Q: What does HSE06 on r2SCAN geometries give for interstitial H (charge 0; as H on metal; nearest metals Zn at 1.6 Å, Ga at 2.6 Å, Zn at 3.2 Å, Ga at 3.4 Å and In at 3.4 Å) in amorphous indium gallium zinc oxide with an atomic ratio of In:Ga:Zn = 1:2:1 (remark: not checked against measurements; a learned potential made the glass; the structure isn't a minimum in HSE06; this form is never the stable one in HSE06)?
A: The root-mean-square width of the entire electron spin resonance spectrum arising from indium, gallium and hydrogen hyperfine interactions is 15.3 mT, the standard deviation σ of the entire In, Ga and H hyperfine pattern in ESR after removing the nucleus with the largest contribution is 2.1 mT and the spin PR (fraction of the ~170-atom supercell) is 0.025.

Q: What does r2SCAN give for an O vacancy (charge +1; the missing O was bonded to 2 In and 1 Ga; nearest metals Ga at 1.9 Å, In at 1.9 Å, In at 2.5 Å, Zn at 3.2 Å and In at 3.5 Å) in low-density a-InGaZnO<sub>4</sub> (ρ = 5.53 g/cm³) (remark: not checked against measurements; a learned potential made the glass; this form is never the stable one in HSE06)?
A: The root-mean-square width of the entire electron spin resonance spectrum arising from indium, gallium and hydrogen hyperfine interactions is 105.2 mT, the standard deviation σ of the entire In, Ga and H hyperfine pattern in ESR after removing the nucleus with the largest contribution is 42.8 mT and the spin PR (fraction of the ~170-atom supercell) is 0.053.

Task: estimate the LAK on r2SCAN geometries result for an O vacancy (charge +1; the missing O was bonded to 2 In and 3 Zn; nearest metals Zn at 1.9 Å, In at 2.2 Å, Zn at 2.4 Å, Zn at 2.6 Å and In at 2.6 Å) in a-InZnO (In:Zn = 1:1) (remark: not checked against measurements; a learned potential made the glass; it may ionize in a larger cell; this form is never the stable one in HSE06).
Answer: root-mean-square width of the entire electron spin resonance spectrum arising from indium, gallium and hydrogen hyperfine interactions 178.0 mT, standard deviation σ of the entire In, Ga and H hyperfine pattern in ESR after removing the nucleus with the largest contribution 13.3 mT and spin PR (fraction of the ~160-atom supercell) 0.075

Q: What does LAK on r2SCAN geometries give for an O vacancy (charge +1; the missing O was bonded to 1 In, 1 Ga and 1 Zn; nearest metals Ga at 1.7 Å, In at 2.3 Å, Zn at 2.4 Å, In at 2.9 Å and Zn at 3.2 Å) in amorphous indium gallium zinc oxide with an atomic ratio of In:Ga:Zn = 4:2:3 (remark: not checked against measurements; a learned potential made the glass; it may ionize in a larger cell; this form is never the stable one in HSE06)?
A: The root-mean-square width of the entire electron spin resonance spectrum arising from indium, gallium and hydrogen hyperfine interactions is 74.4 mT, the standard deviation σ of the entire In, Ga and H hyperfine pattern in ESR after removing the nucleus with the largest contribution is 23.2 mT and the spin PR (fraction of the ~170-atom supercell) is 0.045.

Task: estimate the LAK on r2SCAN geometries result for interstitial H (charge 0; as H on metal; nearest metals Zn at 1.7 Å, Zn at 1.7 Å, Zn at 2.6 Å, Zn at 2.8 Å and Zn at 2.9 Å) in a-InZnO (In:Zn = 1:5) (remark: not checked against measurements; a learned potential made the glass; this form is never the stable one in HSE06).
Answer: root-mean-square width of the entire electron spin resonance spectrum arising from indium, gallium and hydrogen hyperfine interactions 12.7 mT, standard deviation σ of the entire In, Ga and H hyperfine pattern in ESR after removing the nucleus with the largest contribution 4.3 mT and spin PR (fraction of the ~150-atom supercell) 0.063

Task: estimate the r2SCAN result for an O vacancy (charge +1; the missing O was bonded to 2 In and 2 Zn; nearest metals In at 1.9 Å, Zn at 2.1 Å, In at 2.4 Å, Zn at 2.5 Å and Zn at 3.5 Å) in amorphous indium gallium zinc oxide with an atomic ratio of In:Ga:Zn = 2:1:3 (remark: not checked against measurements; a learned potential made the glass; this form is never the stable one in HSE06).
Answer: root-mean-square width of the entire electron spin resonance spectrum arising from indium, gallium and hydrogen hyperfine interactions 311.9 mT, standard deviation σ of the entire In, Ga and H hyperfine pattern in ESR after removing the nucleus with the largest contribution 9.5 mT and spin PR (fraction of the ~160-atom supercell) 0.052

Task: estimate the r2SCAN result for an O vacancy (charge +1; the missing O was bonded to 1 Ga and 3 Zn; nearest metals Ga at 1.8 Å, Zn at 2.1 Å, Zn at 2.2 Å, Zn at 2.2 Å and In at 2.9 Å) in amorphous indium gallium zinc oxide with an atomic ratio of In:Ga:Zn = 1:1:2 (remark: not checked against measurements; a learned potential made the glass; it may ionize in a larger cell; this form is never the stable one in HSE06).
Answer: root-mean-square width of the entire electron spin resonance spectrum arising from indium, gallium and hydrogen hyperfine interactions 41.0 mT, standard deviation σ of the entire In, Ga and H hyperfine pattern in ESR after removing the nucleus with the largest contribution 16.4 mT and spin PR (fraction of the ~160-atom supercell) 0.080

Task: estimate the HSE06 on r2SCAN geometries result for an O vacancy (charge +1; the missing O was bonded to 3 In and 1 Ga; nearest metals In at 1.9 Å, In at 2.0 Å, Ga at 2.4 Å, In at 2.8 Å and Zn at 3.3 Å) in amorphous indium gallium zinc oxide with an atomic ratio of In:Ga:Zn = 2:1:1 (remark: not checked against measurements; a learned potential made the glass; it may ionize in a larger cell; this form is never the stable one in HSE06).
Answer: root-mean-square width of the entire electron spin resonance spectrum arising from indium, gallium and hydrogen hyperfine interactions 443.8 mT, standard deviation σ of the entire In, Ga and H hyperfine pattern in ESR after removing the nucleus with the largest contribution 38.5 mT and spin PR (fraction of the ~170-atom supercell) 0.037

Task: estimate the r2SCAN result for an O vacancy (charge +1; the missing O was bonded to 3 Ga; nearest metals Ga at 1.7 Å, Ga at 1.9 Å, Ga at 2.4 Å, Ga at 3.3 Å and Ga at 3.6 Å) in amorphous Ga2O3 (remark: not checked against measurements; a learned potential made the glass; this form is never the stable one in HSE06).
Answer: root-mean-square width of the entire electron spin resonance spectrum arising from indium, gallium and hydrogen hyperfine interactions 61.1 mT, standard deviation σ of the entire In, Ga and H hyperfine pattern in ESR after removing the nucleus with the largest contribution 40.5 mT and spin PR (fraction of the ~180-atom supercell) 0.047

Q: What does HSE06 on r2SCAN geometries give for an O vacancy holding one H (charge 0; as H on metal; the missing O was bonded to 1 Ga and 3 Zn; nearest metals Ga at 1.8 Å, Zn at 1.9 Å, Zn at 2.4 Å, Zn at 2.7 Å and Ga at 2.9 Å) in amorphous indium gallium zinc oxide with an atomic ratio of In:Ga:Zn = 1:3:6 (remark: not checked against measurements; a learned potential made the glass; it may ionize in a larger cell; this form is never the stable one in HSE06)?
A: The root-mean-square width of the entire electron spin resonance spectrum arising from indium, gallium and hydrogen hyperfine interactions is 70.2 mT, the standard deviation σ of the entire In, Ga and H hyperfine pattern in ESR after removing the nucleus with the largest contribution is 43.5 mT and the spin PR (fraction of the ~150-atom supercell) is 0.054.

Q: What does HSE06 on r2SCAN geometries give for an O vacancy (charge +1; the missing O was bonded to 1 Ga and 2 Zn; nearest metals Ga at 1.8 Å, Zn at 2.0 Å, Zn at 2.3 Å, Ga at 3.2 Å and Ga at 3.5 Å) in amorphous In-Ga-Zn oxide (In:Ga:Zn = 1:4:1) (remark: not checked against measurements; a learned potential made the glass; this form is never the stable one in HSE06)?
A: The root-mean-square width of the entire electron spin resonance spectrum arising from indium, gallium and hydrogen hyperfine interactions is 79.6 mT, the standard deviation σ of the entire In, Ga and H hyperfine pattern in ESR after removing the nucleus with the largest contribution is 18.3 mT and the spin PR (fraction of the ~170-atom supercell) is 0.033.

Q: What does HSE06 on r2SCAN geometries give for an O vacancy (charge +1; the missing O was bonded to 2 Ga and 1 Zn; nearest metals Ga at 1.9 Å, Ga at 1.9 Å, Zn at 2.6 Å, Ga at 3.1 Å and Ga at 3.3 Å) in a-GaZnO (Ga:Zn = 5:1) (remark: not checked against measurements; a learned potential made the glass; this form is never the stable one in HSE06)?
A: The root-mean-square width of the entire electron spin resonance spectrum arising from indium, gallium and hydrogen hyperfine interactions is 41.7 mT, the standard deviation σ of the entire In, Ga and H hyperfine pattern in ESR after removing the nucleus with the largest contribution is 27.7 mT and the spin PR (fraction of the ~170-atom supercell) is 0.043.

Q: What does LAK on r2SCAN geometries give for an O vacancy (charge +1; the missing O was bonded to 1 Ga and 2 Zn; nearest metals Ga at 1.8 Å, Zn at 1.8 Å, Zn at 1.8 Å, Zn at 3.1 Å and Zn at 3.4 Å) in a-GaZnO (Ga:Zn = 1:5) (remark: not checked against measurements; a learned potential made the glass; this form is never the stable one in HSE06)?
A: The root-mean-square width of the entire electron spin resonance spectrum arising from indium, gallium and hydrogen hyperfine interactions is 41.6 mT, the standard deviation σ of the entire In, Ga and H hyperfine pattern in ESR after removing the nucleus with the largest contribution is 4.6 mT and the spin PR (fraction of the ~150-atom supercell) is 0.077.

Q: What does LAK on r2SCAN geometries give for an O vacancy (charge +1; the missing O was bonded to 2 Ga and 1 Zn; nearest metals Ga at 1.6 Å, Ga at 1.9 Å, Zn at 2.1 Å, Zn at 3.0 Å and In at 3.2 Å) in amorphous indium gallium zinc oxide with an atomic ratio of In:Ga:Zn = 2:1:2 (remark: not checked against measurements; a learned potential made the glass; this form is never the stable one in HSE06)?
A: The root-mean-square width of the entire electron spin resonance spectrum arising from indium, gallium and hydrogen hyperfine interactions is 41.2 mT, the standard deviation σ of the entire In, Ga and H hyperfine pattern in ESR after removing the nucleus with the largest contribution is 13.7 mT and the spin PR (fraction of the ~160-atom supercell) is 0.067.

Q: What does HSE06 on r2SCAN geometries give for an O vacancy (charge +1; the missing O was bonded to 1 In and 3 Zn; nearest metals Zn at 1.9 Å, Zn at 2.0 Å, Zn at 2.1 Å, In at 2.2 Å and Zn at 3.1 Å) in a-InZnO (In:Zn = 1:3) (remark: not checked against measurements; a learned potential made the glass; it may ionize in a larger cell; this form is never the stable one in HSE06)?
A: The root-mean-square width of the entire electron spin resonance spectrum arising from indium, gallium and hydrogen hyperfine interactions is 37.6 mT, the standard deviation σ of the entire In, Ga and H hyperfine pattern in ESR after removing the nucleus with the largest contribution is 3.8 mT and the spin PR (fraction of the ~150-atom supercell) is 0.077.

Task: estimate the r2SCAN result for an O vacancy (charge +1; the missing O was bonded to 2 Ga and 1 Zn; nearest metals Ga at 1.8 Å, Ga at 1.8 Å, Zn at 2.1 Å, Ga at 2.9 Å and Zn at 3.5 Å) in amorphous indium gallium zinc oxide with an atomic ratio of In:Ga:Zn = 1:3:2 (remark: not checked against measurements; a learned potential made the glass; this form is never the stable one in HSE06).
Answer: root-mean-square width of the entire electron spin resonance spectrum arising from indium, gallium and hydrogen hyperfine interactions 43.6 mT, standard deviation σ of the entire In, Ga and H hyperfine pattern in ESR after removing the nucleus with the largest contribution 19.4 mT and spin PR (fraction of the ~170-atom supercell) 0.057